First-principles data

r2SCAN run on Gd₇Sc₈RuO₁₆ (space group Pm) finished: shear modulus = 44 GPa, E-modulus = 116 GPa
r2SCAN run on Co₅Os₁₁ (space group P4/mmm) finished: shear modulus = 222 GPa, E-modulus = 553 GPa
r2SCAN run on CaCu₄P₂ (space group P4₂/mnm) finished: shear modulus = 61 GPa, E-modulus = 156 GPa
r2SCAN run on Hf₃NiC (space group Cmcm) finished: shear modulus = 90 GPa, E-modulus = 228 GPa
PBEsol run on SrMg₉Pt₂ (space group I4₁/amd) finished: shear modulus = 19 GPa, E-modulus = 51 GPa
r2SCAN run on In7Ga8Al16MoO48 (space group C2) finished: shear modulus = 67 GPa, E-modulus = 170 GPa
r2SCAN run on Ba₈Ta₇ReO₁₆N₈ (space group P4mm) finished: shear modulus = 90 GPa, E-modulus = 222 GPa
r²SCAN+rVV10 run on RhInSb (space group Cmce) finished: shear modulus = 52 GPa, E-modulus = 136 GPa